Simulation summary

crystal & space group & case & theory & remark & result & expt. \\
\hline
cubic BaZrO3 & - & - & evGW0@r2SCAN & - & computed largest eigenvalue gap in the neighborhood of the Fermi level 4.609 eV; computed gap between the highest occupied and lowest unoccupied levels 4.609 eV & band gap = 5.3 eV (cubic perovskite) \\
LuPtAl & Pnma, #62 & (001) face, film 11.5 angstroms in thickness & HSEsol+SOC & - & computed band-gap energy 0.0 eV & - \\
FeCoSi & P-62m & (10-10) surface, 20.3 Å film & PBEsol & - & net magnetic moment μ 0.9 μ_B/atom & - \\
In4Ga2N5As & P1, #1 & neutral Ga_i, pure-element reservoirs, 24-atom supercell & BEEF-vdW & doubtful: it includes the strain energy of another functional's geometry & defect formation energy 3.4 eV & - \\
In2GaTe3 & P-3m1, #164 & neutral In_i, cell size N_atoms = 24 & r²SCAN & - & near-Fermi-level density of states (DOS, window half-width ≈ 0.4 eV) 0.403 states/eV per atom & - \\
Fe4Co6AlGa & C2/m, #12 & - & OFR2 & - & near-Fermi-level density of states (DOS, window half-width ≈ 0.4 eV) 0.417 states/eV per atom; DOS spin polarization near E_F -8.28 %; largest single-site spin moment (m_max) 2.844 μ_B & - \\
Cd4SeS3 & P-43m, #215 & - & HSE06@PBE & - & computed band-gap energy 1.8 eV & - \\
FeSbSe & P21/c, #14 & - & SevenNet-l3i5 (machine-learned potential) & - & cell volume per atom 18 Å^3/atom & - \\
PtPb3Bi & P42/mnm, #136 & Sn_Bi, 1/8 substitution & r²SCAN & - & near-Fermi-level density of states (DOS, window half-width ≈ 0.4 eV) 0.406 states/eV per atom & - \\
HfZr4MoN6 & P3m1, #156 & O_N (site 4 of 6), 1/24 substitution & LDA & - & near-Fermi-level density of states (DOS, window half-width ≈ 0.4 eV) 0.423 states/eV per atom & - \\
YCuP & I41md, #109 & (110) face, film 6.9 angstroms in thickness & HSE06 & doubtful: it includes the strain energy of another functional's geometry & surface formation energy 1.4 J/m2 & - \\
TbCo2B2 & I4/mmm, #139 & (100) face, film 3.5 angstroms in thickness & LDA+U & not the ground state & net magnetic moment μ 1.4 μ_B/atom & - \\
InGaN2 & Pmc21, #26 & (010) face, film 11.6 angstroms in thickness & BEEF-vdW & - & electron affinity 4.5 eV & - \\
In6AlSb7 & R3 & neutral Sb interstitial, 42-atom cell & PBEsol & - & computed gap between the highest occupied and lowest unoccupied levels 0.000 eV & - \\
Mg3Y3PtPd2 & P-62m & (10-10) surface, 12.6 Å film & HSE06 & doubtful: it includes the strain energy of another functional's geometry & surface formation energy 1.2 J/m2 & - \\
Ti3RuZn2 & P4/mmm, #123 & - & PBEsol & - & cell volume per atom 15 Å^3/atom & - \\
Sn2GeTe2Se2 & C2/m, #12 & - & AM05 & doubtful: it includes the strain energy of another functional's geometry & enthalpy of formation -0.2 eV/atom & - \\
Fr2TaSCl5 & I4mm, #107 & - & r²SCAN & - & cell length a 7.372 Å; length of lattice vector c 10.85 Å & - \\
Mg4YPt2 & P42/mnm & neutral B interstitial, 28-atom cell, from the pure elements & rev-vdW-DF2 & doubtful: it includes the strain energy of another functional's geometry & defect formation energy 0.9 eV & - \\
cubic Cu3N & - & Si_N, x_Si = 11.1% & TM & doubtful: the moment doesn't fit the electron count, so bands are partly filled on this k-mesh & net spin magnetisation per cell 0.574 μ_B; largest single-site spin moment (m_max) 0.070 μ_B & - \\
CoCu3 & P-6m2, #187 & (11-20) face, film 7.5 angstroms in thickness & r²SCAN & - & near-Fermi-level density of states (DOS, window half-width ≈ 0.2 eV) 0.484 states/eV per atom; largest single-site spin moment (m_max) 2.065 μ_B & - \\
monoclinic Cu2SiS3 & Cc, #9 & B_Si, 1/6 substitution & r²SCAN & - & substitution energy E_sub 0.9 eV & - \\
MgSc4AgZn2 & R-3m, #166 & (11-20) face, film 9.6 angstroms in thickness & LDA & doubtful: it includes the strain energy of another functional's geometry & surface formation energy 1.6 J/m2 & - \\
YCuOSe & P4/nmm, #129 & (100) face, film 3.8 angstroms in thickness & r2SCAN+D3(BJ)-ATM & - & electron affinity 2.9 eV & - \\